Simulation summary

L12 VCo₃ (biaxially strained by +0.8% in the (001) plane) was studied in TM, where its electronic density of states near the Fermi level (within about 0.2 eV) equals 0.718 states/eV per atom, its average v_F equals 2.896 10⁵ m/s, its strain-induced change in total energy equals 2.010 meV atom⁻¹ and its avg. in-plane stress (+ = tension) equals 3.693 GPa.
Within DFT-HSE06, Mg₂Hg₄Se₅S (P1) is found to have a theoretical energy band gap of 0.9 eV.
Within rigid-ion Morse (force field), NiZrO3 (R-3) is found to have a C44 of 54.33 GPa, a polycrystalline Poisson's ratio ν (Hill average) of 0.323, an isotropic aggregate V_P of 6.661 km/s, a polycrystalline transverse sound velocity of 3.405 km/s and a Debye temperature (elastic) of 499.5 K.
Ti5In4Ga (P4/mmm) was studied in PET-OMat-S (machine-learned potential), where its bulk elastic modulus equals 95 GPa.
Hf6NO (P-3) was studied in DFT-r2SCAN, where its enthalpy of formation equals -1.3 eV per atom.
Ti₃Te₄ (P6₃/m) was studied in DFT-PBEsol, where its enthalpy of formation equals -0.8 eV per atom.
Within TM, Ga₃Al₅P₇As (R3m) is found to have a theoretical energy band gap of 1.4 eV.
CaAg2Ge2 (I4/mmm) (+4.5% biaxial strain in the (001) plane, other dimensions held) was studied in SCAN, where its theoretical energy band gap equals 0.0 eV.